crystal & space group & theory & mean atomic volume [Å³ per atom] \\
\hline
SnBiS & #12 & rev-vdW-DF2 & 30.1 \\